{"formula": "α-quartz SiO2", "sg": "P3221", "case": "N on O's site next to interstitial F, charge +1, spin 1/2, about C1 symmetry", "xc": "r2SCAN on HSE06 geometries", "net spin magnetization summed over all F sites [electrons]": 0.15, "net spin magnetization summed over all N sites [electrons]": 0.75, "net spin magnetization summed over all O sites [electrons]": 0.12, "net spin magnetization summed over all Si sites [electrons]": -0.01}
{"formula": "alpha-gallium mononitride", "case": "complex of substitutional O on the N site and interstitial F (O_N–Fᵢ), charge +1, spin 1/2, about C1 symmetry", "xc": "DD-PBE0 on HSE06 geometries", "remark": "this charge is never the stable one", "net spin magnetization summed over all F sites [electrons]": 0.06, "net spin magnetization summed over all Ga sites [electrons]": -0.01, "net spin magnetization summed over all N sites [electrons]": 0.94, "net spin magnetization summed over all O sites [electrons]": 0.00}
{"formula": "monoclinic hafnium(IV) oxide", "sg": "#14", "case": "complex of substitutional F on the O site and interstitial F (F_O–Fᵢ), charge -1, spin 1/2, on the O site with 3 Hf at a mean 2.08 Å, about C1 symmetry", "xc": "DD-PBE0 on HSE06 geometries", "net spin magnetization summed over all F sites [electrons]": 0.01, "net spin magnetization summed over all Hf sites [electrons]": 0.64, "net spin magnetization summed over all O sites [electrons]": 0.34}
{"formula": "ordered Hf₀.₅Zr₀.₅O₂", "sg": "#7", "case": "complex of substitutional F on the O site and interstitial H (F_O–Hᵢ), polar orthorhombic phase, Hf and Zr in alternate (001) planes, charge +1, spin 1/2, on the O site with 1 Hf and 2 Zr at a mean 2.11 Å, about C1 symmetry", "xc": "DFT-HSE06", "remark": "this charge is never the stable one", "net spin magnetization summed over all F sites [electrons]": 0.02, "net spin magnetization summed over all H sites [electrons]": 0.00, "net spin magnetization summed over all Hf sites [electrons]": 0.13, "net spin magnetization summed over all O sites [electrons]": 0.28, "net spin magnetization summed over all Zr sites [electrons]": 0.56}
{"formula": "indium gallium zinc oxide (InGaZnO₄)", "sg": "#10", "case": "complex of substitutional F on the O site and substitutional Li on the Zn site (F_O–Li_Zn), Ga and Zn ordered in rows, charge +2, spin 1, on the O site with 3 In and 1 Zn at a mean 2.12 Å, about C1 symmetry", "xc": "PBEsol on HSE06 geometries", "net spin magnetization summed over all F sites [electrons]": 0.01, "net spin magnetization summed over all Ga sites [electrons]": -0.03, "net spin magnetization summed over all In sites [electrons]": 0.00, "net spin magnetization summed over all Li sites [electrons]": 0.00, "net spin magnetization summed over all O sites [electrons]": 1.89, "net spin magnetization summed over all Zn sites [electrons]": 0.14}